r²SCAN gives Rh6FeCr (P4/mmm) a logarithmic volume derivative of the magnetic moment of 1.36 and a bulk modulus of 238 GPa.
r²SCAN gives Au4InBi (Cmcm) a volume of 21.1 A^3/atom.